An interstitial Mg atom in cubic BN (charge +2, no free-carrier scattering) was studied in HSE06 (partly with r²SCAN force constants) + T-matrix and Boltzmann transport (remark: the same calculation in r2SCAN missed its lab check on dopants that give free carriers; the defect's scattering is probably a little low; from a small supercell, whose images affect the defect strongly), where its concentration of defects at which the phonon thermal conductivity at 300 K falls by 10% equals 2.7e+18 cm^-3 and its concentration of defects at which the phonon thermal conductivity at 300 K falls by 50% equals 4.2e+19 cm^-3.
Within transition-state theory on rev-vdW-DF2//r²SCAN+rVV10, (cyclopentadienyl)tris(dimethylamido)hafnium adsorbed on a full inhibitor layer of trichloro(propyl)silane (bound by Si(nPr)Cl3 + H* → SiC3H7Cl2* + HCl; 2.6 per nm²) on a-Si₃N₄ with an areal density of 4.3 per nm² for NH₂ and 4.3 per nm² for NH (1.16 nm² cell, gas at 10 Pa) (remark: not checked against measurements; one patch of a glass that a learned potential made; the slab has a lower form; with estimated vibrations) is found to have a log10(equilibrium coverage) of the molecularly adsorbed species at 250 °C, as a fraction of sites and with reactions neglected of -9.5.
A Si atom (in a molecule with no bond to the surface; bonded to 4 O) of intact adsorbed Si(OEt)4 on α-cristobalite SiO₂(101) slab with single (Q3) silanols at a coverage of 4.9 nm⁻² (coverage 0.61 per nm²) was studied in r²SCAN ΔSCF on r²SCAN+rVV10 geometries (remark: not checked against measurements), where its core-level Si 2p3/2 binding-energy shift (relative to Si bonded to 4 O in gaseous Si(OEt)4) equals 0.88 eV, its initial-state part of the Si 2p3/2 shift (relative to Si bonded to 4 O in gaseous Si(OEt)4) equals 1.50 eV and its final-state (screening) part of the Si 2p3/2 shift (relative to Si bonded to 4 O in gaseous Si(OEt)4) equals -0.62 eV.
Within r²SCAN molecular dynamics, the recoil ejection of SiF from the surface of initially bare Si(100), with buckled dimers (p(2×2)), then modified (added F: 1.7 per nm²) (kick along the outward normal to the group SiF as a whole, which has 3 Si-Si bonds to the surface and whose Si lies 1.51 Å below the highest atom, 1.18 nm² cell at 0 K, one trajectory after a recoil of 8.285 eV) is found to have a backward pull on the SiF unit 9.08 fs into the trajectory of 3.40 eV/Å, a backward pull on the SiF unit 19.01 fs into the trajectory of 4.43 eV/Å, a backward pull on the SiF unit 30.87 fs into the trajectory of 2.17 eV/Å, a backward pull on the SiF unit 45.36 fs into the trajectory of 1.25 eV/Å, a backward pull on the SiF unit 61.03 fs into the trajectory of 1.16 eV/Å and a backward pull on the SiF unit 80.77 fs into the trajectory of 0.81 eV/Å.
Within HSE06 on r²SCAN geometries, an O atom (bonded to 3 In and 1 Zn; 3.62 Å from the defect) at interstitial H (charge -1; as H on metal; nearest metals Ga at 1.8 Å, Zn at 1.8 Å, Zn at 2.0 Å, Ga at 2.7 Å and In at 3.5 Å) in amorphous InGaZnO4 (cooled at 270 K/ps) (remark: such values missed their lab check; a learned potential made the glass; usually not the lowest form at this charge) is found to have an oxygen-17 quadrupolar coupling C_Q of 2.21 MHz.
the gas-phase reaction W(OEt)6 + NH3 → W(NH2)(OEt)5 + EtOH was studied in r²SCAN-D4//PBE0-D3(BJ) (remark: not checked against measurements; the barrier from the reactants' complex may be much higher), where its H_TS − ΣH(separated reactants) at 298 K, one step equals 98.7 kJ/mol.
Within HSE06+rVV10 on r²SCAN+rVV10 geometries, one Ru atom on suspended single-layer 1H-WS₂ with one O substituting for S on the upper side (remark: not checked against measurements; assumes that the spin changes freely) is found to have a crossing barrier from the upper face to the lower face, with the landed adatom as initial state of 3.40 eV and an E_a for penetration of the sheet from below, from the landing site of 3.72 eV.
the H-transfer step from adsorbed BH₂OH to the Mo(110) surface, BH₂OH* → BHOH* + H* was studied in harmonic transition-state theory on r²SCAN+rVV10//rev-vdW-DF2 (remark: the same calculation in rev-vdW-DF2 missed its lab check on barriers), where its lg(k_fwd/s⁻¹) at 200 °C equals 10.6, its lg(k_fwd/s⁻¹) at 300 °C equals 11.1, its lg(k_fwd/s⁻¹) at 400 °C equals 11.5, its base-10 logarithm of the per-site reverse rate constant in s⁻¹ at 300 °C and unit coverages equals 8.5 and its log10 of the reaction probability per incident gas molecule at 300 °C equals 0.0.